Simulation summary

Within hybrid DFT (HSE06), WO3 [P-421m] is found to have a calculated maximum bandgap in the neighbourhood of the Fermi energy of 2.172 eV and a calculated energy separation between the highest filled and lowest empty states of 2.172 eV. Measurements on WO3 (phase not stated) find a band gap of 2.7 eV (indirect, approximate).

Within r²SCAN+rVV10, Ga3Sc2AlPN5 [P3] (remark: doubtful: it includes the strain energy of another functional's geometry) is found to have a formation energy from the elements of -1.20 eV per atom.

Si5Ge3 [P1] was studied in revTPSS (remark: doubtful: it includes the strain energy of another functional's geometry), where its formation energy from the elements equals 0.13 eV per atom.

Within DFT (r2SCAN), a neutral Si-on-Sn antisite (next to 2 Si and 2 Sn) in Sn3Si5 [P1] (32-atom cell, Si-rich) (remark: doubtful: it includes the strain energy of another functional's geometry) is found to have a formation energy E_f of 0.00 eV.

face-centered cubic iridium was studied in DFT-PBE (remark: doubtful: the average over energy may be far from the value at the Fermi level itself, and can even change the other way), where its electronic DOS in a window of about ±0.4 eV centered on the Fermi energy equals 0.864 states/eV per atom.

The (001) facet of Co2AgCu2 [C2/m] (4.3 Å film) was studied in DFT-PBEsol, where its surface energy σ equals 2.93 J m⁻².

Within DFT (r2SCAN), the (11-20) facet of GaAl2P3 [P3m1] (5.8 Å film) is found to have a surface energy σ of 1.06 J m⁻².

Within DFT-PBE, the point defect Hg_Au in Mg3Au [P6_3/mmc] (1 in 8) is found to have a unit cell dimension a of 4.720 angstrom, a unit-cell parameter c of 8.561 angstrom, a mean distance between the dopant and its 11 nearest neighbours of 2.992 angstrom and an atomic volume change ΔΩ/Ω_0 of 0.984 %.

The point defect B_Si (site 2 of 6) in C2Si3 [Cm] (4.17% B) was studied in GFN1-xTB (tight binding), where its electronic DOS in a window of about ±0.4 eV centered on the Fermi energy equals 0.056 states/eV per atom.

The neutral point defect P_i in InAlP2 [P-4m2] (32-atom cell, from the pure elements) was studied in r²SCAN+rVV10, where its formation energy E_f equals 3.69 eV.

Within DFT-PBEsol, Li6TaNb2O6 [P-31m] is found to have a formation energy from the elements of -1.79 eV per atom.

Within DFT-PBEsol, Ge substituting for P (next to 1 Ga and 3 In) in InGaP2 [R3m] (6.25% Ge) is found to have a unit cell dimension a of 3.990 angstrom, a unit-cell parameter c of 39.68 angstrom, a mean distance between the dopant and its 4 nearest neighbours of 2.508 angstrom and an atomic volume change ΔΩ/Ω_0 of 0.560 %.

The (110) facet of B2 NiMn [Pm-3m] (8.1 Å film) was studied in DFT-PBEsol, where its surface energy σ equals 2.01 J m⁻².

Within DFT (r2SCAN), Ag2NbAsO6 [R32] is found to have a D_calc of 5.497 g/cm³, an average nearest-neighbor distance ⟨d_NN⟩ of 1.859 angstrom, a unit cell dimension a of 5.880 angstrom, a unit-cell parameter c of 14.51 angstrom, an average distance d_avg from As to the 3 nearest atoms of 1.670 angstrom and an average distance d_avg from Nb to the 3 nearest atoms of 1.806 angstrom.

A two-dimensional (2D) nanosheet of Al2SeS was studied in DFT-PBE (remark: doubtful), where its electron effective mass m* equals 0.53 m_0.

Within revTPSS, a neutral Zr vacancy in HfZrTiN3 [P3m1] (24-atom cell) is found to have an electronic DOS in a window of about ±0.4 eV centered on the Fermi energy of 0.311 states/eV per atom.

Within DFT-PBE, the (10-10) facet of MgYTl [P-62m] (6.5 Å film) is found to have an electronic DOS in a window of about ±0.2 eV centered on the Fermi energy of 1.143 states/eV per atom.

Within DFT-PBE, a neutral Zn vacancy in MgZnO2 [R3m] (28-atom cell, from the pure elements) is found to have a formation energy E_f of 5.62 eV.

The neutral point defect S_i in niobium disulfide [P6_3/mmc] (24-atom cell) was studied in optB88-vdW (remark: doubtful), where its electronic DOS in a window of about ±0.4 eV centered on the Fermi energy equals 0.443 states/eV per atom.

Within revPBE, Sn2GeSiO8 [Cmmm] is found to have a calculated maximum bandgap in the neighbourhood of the Fermi energy of 1.170 eV and a calculated energy separation between the highest filled and lowest empty states of 1.170 eV.

Within DFT (LDA), a (0001)-oriented slab of Ag2Cu (about 13 Å thick ({111} on the underlying cubic axes), with Mg for the outermost Ag) is found to have an electronic DOS in a window of about ±0.2 eV centered on the Fermi energy of 0.370 states/eV per atom.

rocksalt sodium fluoride [Fm-3m] was studied in rev-vdW-DF2, where its bulk modulus B_0 equals 42 GPa. Experiment gives NaF (Fm-3m) a bulk modulus of 46.5 GPa (NaCl structure, 298 K, adiabatic).

The (11-20) surface of Cd4HgSSe4 [R3m] (4.3 Å film) was studied in DFT-PBE, where its ionisation energy equals 5.59 eV.

Na2TaNbS6 [R3] was studied in optB88-vdW, where its calculated VBM–CBM gap equals 0.92 eV.

Within DFT (LDA), a neutral Cu interstitial in SiGe [I-4m2] (30-atom cell, Si-rich) (remark: doubtful: it includes the strain energy of another functional's geometry) is found to have a formation energy E_f of 1.46 eV.

A sheet of Sn2SiGeSe6S2 was studied in DFT (LDA) (remark: doubtful: it includes the strain energy of another functional's geometry), where its alloy formation energy referenced to the corresponding Sn2SiGeSe8 and Sn2SiGeS8 sheets equals 3.846 meV per atom.

The (10-10) facet of Ti2VCN2 [P-3m1] (10.4 Å film) was studied in DFT (LDA) (remark: doubtful), where its electron work function equals 4.06 eV.

HZO [P2_1/c] was studied in DFT (LDA), where its calculated VBM–CBM gap equals 3.61 eV.

Within DFT-PBEsol, the (10-10) facet of Ca3Ag3P2As [P-62m] (18.1 Å film) (remark: doubtful: the gap is so narrow that the bands may be crossed or inverted) is found to have a calculated minimum direct band gap of 0.016 eV.

The (001) facet of delta-titanium nitride (6.3 Å film) was studied in DFT-PBEsol, where its electronic DOS in a window of about ±0.2 eV centered on the Fermi energy equals 0.385 states/eV per atom.

Within DFT-PBEsol, the point defect Li_Ag (14-fold site) in Mg3Ag4In [R-3m] (1 in 16) is found to have an electronic DOS in a window of about ±0.4 eV centered on the Fermi energy of 0.263 states/eV per atom.

The (110) surface of PtNi4Al5 [P4/mmm] (4.1 Å film) was studied in DFT-PBEsol, where its surface energy σ equals 1.76 J m⁻².